With r2SCAN, we obtain for Ag2B2SeS3 (space group C2) an electron mass (at 11° from the normal to the bc plane) of 0.31 m_e, an electron mass (along b) of 0.43 m_e and an electron mass (at 11° from c) of 0.47 m_e.
Calculations on C16H10AgF6N4O2Sb (space group P-1) with r2SCAN+rVV10 yield a mean Bader basin volume (Ag) of 19.2 Å³, a mean Bader basin volume (Sb) of 8.2 Å³, a mean Bader basin volume (C) of 10.4 Å³, a mean Bader basin volume (O) of 17.7 Å³, a mean Bader basin volume (N) of 15.9 Å³ and a mean Bader basin volume (H) of 5.3 Å³.
Calculations on the Cu-Au-Al compound Cu15AuAl4 (space group P4/mmm) with r2SCAN yield a width of hyperbolic range of 0.00 eV and a mean interband ε2 from 800 to 2500 nm of 21.
With r2SCAN, we obtain for Pr3RuO7 (space group Amm2) a Neel temperature without 4f moments of 22 K, a mean field temperature without 4f moments of 41 K, a Curie Weiss temperature without 4f moments of -7.7 K, a magnon bandwidth of 9.8 meV, a fastest magnon speed of 2.7 km/s and a slowest magnon speed of 1.4 km/s.
With r2SCAN, we obtain for hafnium iron boride (HfFe5B2) (space group Immm) (remark: metallic, and in good metals electrons carry most of the heat) a bulk over shear modulus of 1.76, a longitudinal sound speed of 6.36 km/s, a transverse sound speed of 3.61 km/s, a mean sound speed of 4.01 km/s, a Debye temperature of 537 K and a minimum lattice thermal conductivity of 1.5 W/(m K).
With r2SCAN, we obtain for Sr2NbO4 (space group I4/mmm) a largest spin moment within a sphere of 0.29 μB.
Calculations on the Sr-Ag-In-Sn compound Sr2Ag4InSn3 (space group P-4m2) with r2SCAN (remark: metallic, and in good metals electrons carry most of the heat) yield a bulk over shear modulus of 2.95, a longitudinal sound speed of 3.42 km/s, a transverse sound speed of 1.65 km/s, a mean sound speed of 1.86 km/s, a Debye temperature of 188 K and a minimum lattice thermal conductivity of 0.43 W/(m K).
With r2SCAN, we obtain for calcium iron nitride (CaFeN3) (space group Pmma) a states at the Fermi level of 0.20 per eV per atom.
Calculations on LiHCl2 (space group Cm) with r2SCAN+rVV10 yield a nearest neighbours (H–Cl) of 1.32 Å and a nearest neighbours (Li–Cl) of 2.33 Å.
Calculations on Sr2RuRh3Si4 (space group P-4m2) with r2SCAN yield a states at the Fermi level per eV per atom of its element (Sr 4d) of 0.26, a states at the Fermi level per eV per atom of its element (Ru 4d) of 0.49, a states at the Fermi level per eV per atom of its element (Rh 4d) of 0.22 and a states at the Fermi level per eV per atom of its element (Si 3p) of 0.23.
Calculations on the Nb-Au compound Nb13Au3 (space group Pmmm) with r2SCAN yield a plasma frequency of 2.39 eV, a rms Fermi velocity of 2.03 ×10⁵ m/s, a resistivity times mean free path of 19.5 ×10⁻¹⁶ Ω m², a lowest plasma frequency of 2.19 eV, a highest plasma frequency of 2.65 eV and a resistivity times mean free path along best axis of 17.0 ×10⁻¹⁶ Ω m².
Calculations on the Mg-Pd-Ag compound Mg2Pd3Ag3 (space group Pmmm) with r2SCAN yield a colour CIELAB (L*) of 83, a colour CIELAB (a*) of 0.00, a colour CIELAB (b*) of 5 and a colour CIELAB (C*) of 5.
With r2SCAN, we obtain for CoRh2 (space group P-3m1) a mean Bader basin volume (Co) of 11.3 Å³ and a mean Bader basin volume (Rh) of 13.8 Å³.
With r2SCAN+rVV10, we obtain for C12H12ClN3O5 (space group P-1) a distance to the next valence band of 0.10 eV.
With r2SCAN, we obtain for samarium manganese silicide (SmMn2Si2) (space group I4/mmm) a colour CIELAB (L*) of 76, a colour CIELAB (a*) of -4, a colour CIELAB (b*) of 2 and a colour CIELAB (C*) of 5.
Calculations on the V-Ru-Rh compound VRuRh2 (space group P4/mmm) with r2SCAN yield a bulk modulus of 288 GPa.
With r2SCAN+rVV10, we obtain for C26H28CdN4O8 (space group P-1) a nearest neighbours (H–O) of 0.98 Å, a nearest neighbours (N–H) of 1.02 Å, a nearest neighbours (H–C) of 1.08 Å, a nearest neighbours (C–O) of 1.26 Å, a nearest neighbours (N–C) of 1.32 Å and a nearest neighbours (C–C) of 1.39 Å.
With r2SCAN+U+rVV10, we obtain for rubidium cobalt chromium chloride (RbCo2CrCl8) (space group R-3) a mean electron mass of 26.00 m_e.
With r2SCAN+rVV10, we obtain for niobium tungsten telluride (NbWTe4) (space group Cm) a shear modulus of 24.2 GPa, a Young's modulus of 62.0 GPa, a Poisson ratio of 0.28, a density of 8.34 g/cm³, a hydrostatic bulk modulus of 40.2 GPa and a universal anisotropy index of 5.1.
With r2SCAN, we obtain for Ba6RhPtAu2 (space group R3) a bulk modulus of 25 GPa.
With r2SCAN, we obtain for Ta2V3Ga (space group R-3m) a width of hyperbolic range of 0.00 eV and a mean interband ε2 from 800 to 2500 nm of 53.
With r2SCAN, we obtain for BiSc2NpO8 (space group Cmmm) a mean electron mass of 0.54 m_e.
With r2SCAN+rVV10 shifted to the HSE06 gap, we obtain for potassium copper plutonium telluride (KCuPu2Te4) (space group Cmcm) a refractive index at 589 nm (along a) of 2.89, a refractive index at 589 nm (along b) of 3.05 and a refractive index at 589 nm (along c) of 2.98.
Calculations on rubidium actinium plutonium sulfide (Rb4Ac3PuS8) (space group R-3m) with r2SCAN+rVV10 yield a mean Bader basin volume (Rb) of 28.9 Å³, a mean Bader basin volume (Ac) of 25.1 Å³, a mean Bader basin volume (Pu) of 21.7 Å³ and a mean Bader basin volume (S) of 36.4 Å³.